First-principles data

1. hydroxylated m-ZrO2(-111), bridging OH coverage 4.5 nm⁻², reaction O-H* + MoCp2H2 → O-MoH2(C5H5)* + CpH (MoCp2H2 = bis(cyclopentadienyl)dihydridomolybdenum), 1.33 nm² cell: ωB97M-V//r2SCAN+rVV10 (remark: not checked against measurements) ΔE, separated reactants → adsorbed products 0.25 eV, overall reaction energy, separated reactants to separated products 0.34 eV, reaction energy for desorption of the gaseous product 0.09 eV
2. amorphous Al2O3 with 7.2 OH per 100 Å² of surface, reaction Mo(CO)6 → Mo(CO)5* + CO at a full inhibitor layer of ethanethiol (bound by EtSH + OH* → C2H5S* + H2O; 4.5 per nm²), 1.11 nm² cell, gas at 10 Pa: transition-state theory on optB88-vdW//r2SCAN+rVV10 (remark: not checked against measurements; from a constrained structure, not a true saddle; one patch of a glass that a learned potential made; the slab has a lower form; with estimated vibrations) log10 of the net rate per site in s⁻¹ at 150 °C, ignoring competing reactions -26.2, log10 of the net rate per site in s⁻¹ at 250 °C, ignoring competing reactions -21.1, log10 of the net rate per site in s⁻¹ at 350 °C, ignoring competing reactions -17.7
3. Si(111), with one H on each top Si atom, etch step (*Si)SiH(OH)2 + H2O(g) → *SiH + SiH(OH)3(g) (H2O breaking the last Si-Si back bond), 1.15 nm² cell: r2SCAN+rVV10 silicon-oxygen distance in the transition-state geometry, for the bond that forms 1.82 angstrom, silicon-hydrogen distance in the transition-state geometry, for the bond that forms 2.29 angstrom, interatomic O-H distance in the activated complex (bond cleaved by the reaction) 1.00 angstrom, Si-Si distance at the transition state, a bond that the reaction breaks 3.00 angstrom, lower bound on the imaginary-mode wavenumber of the transition state 193 cm⁻¹
4. an O vacancy with added NH near the interface of amorphous HfO2 on amorphous InGaZn4O7, 0.2 Å into the amorphous HfO2 from interface 1: HISS (remark: one site in one model; shallow levels aren't counted; the passivant doesn't stay bonded at the defect; includes a wider rearrangement of the stack) stable charge state at the a-InGaZn4O7 VBM 4 e, stable charge state with the Fermi level at the conduction band minimum of a-InGaZn4O7 0.00 e